r2SCAN run on orthorhombic BaTiFeAs₂ (Cmme) finished: maximum local moment m_max = 3.01 μ_B, magnetization = 0.21 T, magnitude of the spin polarisation of the Fermi-level density of states = 94 %, magnetic energy difference ΔE = E_other − E_FM (lowest-energy other order) = 27.1 meV per magnetic atom
r2SCAN run on Mn2Fe2GeP (P-6) finished: maximum local moment m_max = 3.22 μ_B, magnetization = 1.50 T, magnitude of the spin polarisation of the Fermi-level density of states = 55 %, magnetic energy difference ΔE = E_other − E_FM (lowest-energy other order) = 38.3 meV per magnetic atom
r2SCAN run on monoclinic Li₂MgNi₄O₈ (C2/m) (remark: the magnetic order is undecided) finished: maximum local moment m_max = 1.36 μ_B, magnetization = 0.35 T, magnitude of the spin polarisation of the Fermi-level density of states = 99 %, magnetic energy difference ΔE = E_other − E_FM (lowest-energy other order) = 1.2 meV per magnetic atom
r2SCAN run on monoclinic AgBaF₆ (C2/m) finished: maximum local moment m_max = 0.38 μ_B, magnetization = 0.00 T, magnetic energy difference ΔE = E_other − E_FM (lowest-energy other order) = -9 meV per magnetic atom